Calculations on a substitutional zinc dopant in cubic diamond (C) (neutral charge state, spin moment 2 μ_B, defect density 1×10²⁰ cm⁻³) with PBEsol (partly with r²SCAN force constants) + T-matrix and Boltzmann transport (remark: the same calculation in r2SCAN missed its lab check; leaves out scattering by the defect's spin or reorientation; rough, as its spin state depends on the k-points) yield a phononic thermal conductivity k_ph at 200 K of 240 W m-1 K-1, a phononic thermal conductivity k_ph at 400 K of 321 W m-1 K-1 and a phononic thermal conductivity k_ph at 600 K of 324 W m-1 K-1.
Calculations on Ce on Al's site in wurtzite AlN in P63mc (neutral, 1 unpaired electron, 1e20 defects/cm³, averaged over directions) with PBEsol (partly with r²SCAN force constants) + T-matrix and Boltzmann transport (remark: the same calculation in r2SCAN missed its lab check; leaves out scattering by the defect's spin or reorientation; sensitive to a small gap between the defect's levels) yield a phononic thermal conductivity k_ph at 200 K of 129 W m-1 K-1, a phononic thermal conductivity k_ph at 400 K of 84.9 W m-1 K-1 and a phononic thermal conductivity k_ph at 600 K of 63.4 W m-1 K-1.
Calculations on manganese incorporated on the indium sublattice in ZB InAs (charge state -1, 5 unpaired electrons, free-carrier scattering neglected, defect concentration 1 × 10²⁰ cm⁻³) with PBEsol (partly with r²SCAN force constants) + T-matrix and Boltzmann transport (remark: the same calculation in r2SCAN missed its lab check on dopants that give free carriers; the defect's scattering is probably a little low; leaves out scattering by the defect's spin or reorientation; the change in the bonds probably reaches beyond the atoms calculated; the host's gap nearly or wholly closes in this functional) yield a phononic thermal conductivity k_ph at 200 K of 22.3 W m-1 K-1, a phononic thermal conductivity k_ph at 400 K of 11.1 W m-1 K-1 and a phononic thermal conductivity k_ph at 600 K of 7.10 W m-1 K-1.
Calculations on La on C's site in 4H-SiC in P63mc (4H polytype, hexagonal (h) C site, charge +3, La relaxed off the site, no free-carrier scattering, 1e20 defects/cm³, averaged over directions) with PBEsol (partly with r²SCAN force constants) + T-matrix and Boltzmann transport (remark: the same calculation in r2SCAN missed its lab check on dopants that give free carriers; the defect's scattering is probably a little low; from a small supercell, whose images affect the defect strongly) yield a phononic thermal conductivity k_ph at 200 K of 126 W m-1 K-1, a phononic thermal conductivity k_ph at 400 K of 75.0 W m-1 K-1 and a phononic thermal conductivity k_ph at 600 K of 57.9 W m-1 K-1.
With r²SCAN + T-matrix and Boltzmann transport, we obtain for Re on Mg's site in MgO in Fm-3m (charge -1, no free-carrier scattering, 1e20 defects/cm³) (remark: this method missed its lab check on dopants that give free carriers; the defect's scattering is probably a little low) a phononic thermal conductivity k_ph at 200 K of 42.5 W m-1 K-1, a phononic thermal conductivity k_ph at 400 K of 26.0 W m-1 K-1 and a phononic thermal conductivity k_ph at 600 K of 18.0 W m-1 K-1.
Calculations on an arsenic interstitial in monoclinic HfO₂ (defects of charge +3 at 1×10²⁰ cm⁻³, no scattering by free electrons or holes, mean over crystal directions) with PBEsol (partly with r²SCAN force constants) + T-matrix and Boltzmann transport (remark: the same calculation in r2SCAN missed its lab check on dopants that give free carriers; the defect's scattering is probably a little low; the host's anharmonic force constants fit less well than usual) yield a phononic thermal conductivity k_ph at 200 K of 13.5 W m-1 K-1, a phononic thermal conductivity k_ph at 400 K of 7.50 W m-1 K-1 and a phononic thermal conductivity k_ph at 600 K of 5.41 W m-1 K-1.
With r²SCAN + T-matrix and Boltzmann transport, we obtain for a magnesium interstitial in BN in F4̄3m (uncharged defects, concentration 1×10^20 cm^-3) (remark: this method missed its lab check) a phononic thermal conductivity k_ph at 200 K of 422 W m-1 K-1, a phononic thermal conductivity k_ph at 400 K of 210 W m-1 K-1 and a phononic thermal conductivity k_ph at 600 K of 182 W m-1 K-1.
Calculations on Ir on Ga's site in β-Ga2O3 in C2/m (octahedral Ga site, neutral, 1e20 defects/cm³, averaged over directions) with r²SCAN + T-matrix and Boltzmann transport (remark: this method missed its lab check) yield a phononic thermal conductivity k_ph at 200 K of 26.5 W m-1 K-1, a phononic thermal conductivity k_ph at 400 K of 12.4 W m-1 K-1 and a phononic thermal conductivity k_ph at 600 K of 8.17 W m-1 K-1.